DFT results

SiHI2 on Si-terminated tetragonal WSi2(112) with 14.5 preadsorbed F atoms per nm², 1.24 nm² cell by rev-vdW-DF2 (remark: the surface itself rearranges; the layer rearranges into a higher form than its reference, and a lower one may exist; the layer has a lower arrangement that the search missed; may include a further rebuilding of the surface) => shortest bond from adsorbate Si to surface Si 2.38 Å, longest I-Si bond length within the adsorbate 2.48 Å, Si-H bond length within the adsorbate 1.50 Å